Calculated properties

Q: What does r²SCAN+U give for CrMnGeO6 in P42nm, tetragonal?
A: The rms displacement along one axis at 298 K (Mn) is 0.049 Å, the rms displacement along one axis at 298 K (Cr) is 0.051 Å, the rms displacement along one axis at 298 K (Ge) is 0.052 Å and the rms displacement along one axis at 298 K (O) is 0.064 Å.

Q: What does DFT-r2SCAN give for OsSr2H6 in Fm-3m, cubic?
A: The rms displacement along one axis at 298 K (Sr) is 0.090 Å, the rms displacement along one axis at 298 K (Os) is 0.074 Å and the rms displacement along one axis at 298 K (H) is 0.158 Å.

Q: What does DFT-r2SCAN give for SnP2N4 in Cmm2?
A: The rms displacement along one axis at 298 K (Sn) is 0.076 Å, the rms displacement along one axis at 298 K (P) is 0.057 Å and the rms displacement along one axis at 298 K (N) is 0.073 Å.

Task: estimate the DFT-r2SCAN result for C15b Ni5Hf.
Answer: rms displacement along one axis at 298 K (Hf) 0.064 Å and rms displacement along one axis at 298 K (Ni) 0.075 Å

Task: estimate the DFT-r2SCAN result for cuprite Cu2O.
Answer: rms displacement along one axis at 298 K (Cu) 0.157 Å and rms displacement along one axis at 298 K (O) 0.151 Å

Q: What does DFT-r2SCAN give for Ba3In2P4O16 in P21/c, monoclinic?
A: The rms displacement along one axis at 298 K (Ba) is 0.098 Å, the rms displacement along one axis at 298 K (In) is 0.074 Å, the rms displacement along one axis at 298 K (P) is 0.077 Å and the rms displacement along one axis at 298 K (O) is 0.105 Å.

Q: What does DFT-r2SCAN give for orthorhombic ZnGeN2 in Pna21?
A: The rms displacement along one axis at 298 K (Zn) is 0.069 Å, the rms displacement along one axis at 298 K (Ge) is 0.054 Å and the rms displacement along one axis at 298 K (N) is 0.064 Å.

Task: estimate the DFT-r2SCAN result for Sn4AuNi2 in R-3m, rhombohedral.
Answer: rms displacement along one axis at 298 K (Ni) 0.087 Å, rms displacement along one axis at 298 K (Au) 0.095 Å and rms displacement along one axis at 298 K (Sn) 0.085 Å